Computed values

Ag4 Au3 Pt2(0001) surface [P-3m1, trigonal] by PET-MAD, on a structure that it relaxed and DFT didn't -> adsorption energy of atomic oxygen with the structure optimized and evaluated by a machine-learning potential 2.08 eV, OOH adsorption energy from relaxation with a machine-learned potential 3.75 eV, oxygen adsorption energy minus OOH adsorption energy, relaxed and evaluated with a machine-learning interatomic potential -1.66 eV
Pd4As3Te2 [R3m], (0001) surface by learned potential, on a structure that it relaxed and DFT didn't -> adsorption energy of atomic oxygen with the structure optimized and evaluated by a machine-learning potential 2.27 eV, OOH adsorption energy from relaxation with a machine-learned potential 4.77 eV, oxygen adsorption energy minus OOH adsorption energy, relaxed and evaluated with a machine-learning interatomic potential -2.50 eV
Ag6TlPo4 [I4/mmm], (001) surface by PET-MAD, on a structure that it relaxed and DFT didn't -> adsorption energy of atomic oxygen with the structure optimized and evaluated by a machine-learning potential 2.19 eV, OOH adsorption energy from relaxation with a machine-learned potential 3.81 eV, oxygen adsorption energy minus OOH adsorption energy, relaxed and evaluated with a machine-learning interatomic potential -1.62 eV
Cd1 Rh2 Te1(0 0 1) surface [P4/nmm, tetragonal] by PET-MAD, on a structure that it relaxed and DFT didn't -> adsorption energy of atomic oxygen with the structure optimized and evaluated by a machine-learning potential 2.50 eV, OH adsorption energy from relaxation with a machine-learned potential 1.40 eV, oxygen adsorption energy minus OH adsorption energy, relaxed and evaluated with a machine-learning interatomic potential 1.10 eV
Fe2 Ge2 Y1(0 0 1) surface [I4/mmm, tetragonal] by learned potential, on a structure that it relaxed and DFT didn't -> adsorption energy of atomic oxygen with the structure optimized and evaluated by a machine-learning potential -1.46 eV
Pd2MnSn [Fm-3m], (111) surface by learned potential, on a structure that it relaxed and DFT didn't -> adsorption energy of atomic oxygen with the structure optimized and evaluated by a machine-learning potential -0.06 eV, CO adsorption energy from relaxation with a machine-learned potential -0.81 eV, oxygen adsorption energy minus CO adsorption energy, relaxed and evaluated with a machine-learning interatomic potential 0.76 eV
As3 Ni4 Tl2(0001) surface [R3m, rhombohedral] by learned potential, on a structure that it relaxed and DFT didn't -> adsorption energy of atomic oxygen with the structure optimized and evaluated by a machine-learning potential 0.80 eV, OOH adsorption energy from relaxation with a machine-learned potential 4.13 eV, oxygen adsorption energy minus OOH adsorption energy, relaxed and evaluated with a machine-learning interatomic potential -3.33 eV